Within r2SCAN+SOC, Ti$_{2}$PtAl$_{3}$(010) surface [#65] (12.0 Å thick film) (remark: doubtful: it includes the strain energy of another functional's geometry) is found to have a surface energy of 2.0 J/m².
ordered Mg$_{0.5}$Cd$_{0.5}$S$_{0.75}$Te$_{0.25}$(11$\bar{2}$0) surface [#160] (8.4 Å thick film) was studied in PBEsol, where its surface energy equals 0.4 J/m².
ordered PbSe$_{0.5}$Te$_{0.5}$(010) surface [#31] (12.6 Å thick film) was studied in HSE06 (remark: doubtful: the cell's symmetry or starting geometry may have kept it from a lower structure), where its surface energy equals 0.1 J/m².
Within MACE-MPA-0 (machine-learned potential), the (110) surface of Ca3CuN2O [P4/mmm] (7.4 Å film) is found to have a surface energy of 0.6 J/m².
Within PBEsol, NaCaClBr$_{2}$(100) surface [#63] (6.2 Å thick film) is found to have a surface energy of 0.3 J/m².
Within EAM (force field), the (010) surface of TaWMo2 [Immm] (6.7 Å film) is found to have a surface energy of 2.3 J/m².
Zr$_{4}$TiIn$_{3}$(100) surface [#139] (10.8 Å thick film) was studied in LDA (remark: doubtful: it includes the strain energy of another functional's geometry), where its surface energy equals 1.7 J/m².
Within vdW-DF-cx, CsYCdBr$_{6}$(11$\bar{2}$0) surface [#149] (14.3 Å thick film) (remark: doubtful: it includes the strain energy of another functional's geometry) is found to have a surface energy of 0.2 J/m².